First-principles data

With PBEsol+DMFT, we obtain for the (1 0 1) surface of tetragonal BaSr2Fe2O6 (space group No. 139) (3.8 Å thick film) (remark: not the ground state) a calculated band gap of 3.5 eV.

With vdW-DF-C09, we obtain for the (0 0 1) surface of orthorhombic Y2HfO5 (space group No. 63) (5.4 Å thick film) an ionization energy of 3.9 eV.

With r2SCAN, we obtain for the (1 1 0) surface of tetragonal Ti4CoAg (space group No. 123) (8.3 Å thick film) a calculated band gap of 0.0 eV.

Calculations on the (111) surface of Ti2Rh6B (space group Fm-3m) (13.5 Å film) with BLYP (remark: doubtful: it includes the strain energy of another functional's geometry) yield a surface energy of 1.8 J/m2.

With mBEEF, we obtain for the (010) surface of CaMg5Ag2 (space group Immm) (13.0 Å film) a density of states within about 0.2 eV of the Fermi level of 0.538 states/eV per atom.

With PBEsol, we obtain for the (0 1 0) surface of monoclinic Cs2Al2P2S (space group No. 12) (4.0 Å thick film) a calculated smallest direct gap of 1.678 eV.

With r2SCAN, we obtain for neutral V_{Te} (next to 6 Pb) in rhombohedral Pb3SnSe2Te2 (space group No. 160) (32-atom cell, μ_i = μ_i(pure element)) a formation energy of 2.3 eV.

With HSE06, we obtain for the (1 0 0) surface of tetragonal BaMnCoP2 (space group No. 119) (3.8 Å thick film) (remark: doubtful: it includes the strain energy of another functional's geometry) a surface energy of 0.2 J/m2.

With r2SCAN, we obtain for the (0 0 1) surface of orthorhombic FeB4 (space group No. 58) (6.0 Å thick film) (remark: doubtful: it includes the strain energy of another functional's geometry) a surface energy of 2.6 J/m2.

Calculations on monoclinic Ir3S2Te4 (space group No. 12) with SevenNet-l3i5 (machine-learned potential) yield a volume of 22 Å³/atom.

Calculations on Sr2MnTeO6 (space group I4/m) with r²SCAN+rVV10 (remark: not the ground state) yield a volume of 13 Å³/atom.

With PBEsol, we obtain for Mg_{Al} in tetragonal ZnAl2Se4 (space group No. 121) (1 out of 10) a calculated widest gap near the Fermi level of 2.070 eV and a calculated gap between filled and empty levels of 0.000 eV. Measurements on undoped ZnAl2Se4 (phase not stated) find a band gap of 3.68 eV (single crystal, 10 K, direct, A exciton series limit, E||c, excitonic reflection spectra).

Calculations on Hf2AsP (space group R3m) with r²SCAN+SOC yield a density of states within about 0.4 eV of the Fermi level of 0.177 states/eV per atom.

Calculations on Ni_{Au} in hexagonal NbAu2 (space group No. 191) (1 out of 18) with HSE06 yield a substitution energy of -0.2 eV.

Calculations on the (1 0 0) surface of monoclinic V3PtN (space group No. 12) (4.4 Å thick film) with HSE03 (remark: doubtful: it includes the strain energy of another functional's geometry) yield a surface energy of 2.7 J/m2.

Calculations on Se_{Te} in a sheet of WTe2 (12.5% Se substitution) with HSE06 (remark: doubtful) yield an ionization energy of 5.1 eV.

With HSEsol, we obtain for a 2D sheet of monoclinic Zr2TiS3Se3 (space group No. 8) (number of layers: 2) an ionization energy of 6.2 eV.

With rVV10, we obtain for Se substituting for Cl (site 3 of 3) in Zn2Cl3Br (space group Pmm2) (1 in 12) (remark: doubtful) a calculated widest gap near the Fermi level of 1.877 eV.

Calculations on the (110) surface of BaCaZnIn (space group F-43m) (8.3 Å film) with BEEF-vdW (remark: doubtful: it includes the strain energy of another functional's geometry) yield a surface energy of 0.5 J/m2.

Calculations on neutral V_{Si} in orthorhombic PuPd2Si2 (space group No. 69) (30-atom cell, μ_i = μ_i(pure element)) with PBEsol yield a formation energy of 2.5 eV.

With r2SCAN, we obtain for the (1 1 0) surface of tetragonal V3Ni2 (space group No. 139) (7.0 Å thick film) a work function of 4.3 eV.

With r²SCAN+D3(BJ), we obtain for rhombohedral CsRb2Au3SbAs (space group No. 160) (remark: doubtful) a mean electron effective mass of 0.34 m_e.

With LDA, we obtain for Sb_{Te} (site 1 of 3) in monoclinic ordered PbSe0.375Te0.625 (space group No. 10) (1 out of 10) (remark: doubtful) a substitution energy of 1.1 eV.

With SevenNet-l3i5 (machine-learned potential), we obtain for Mn_{Al} in D03 Fe3Al (1 out of 8) a substitution energy of 0.9 eV.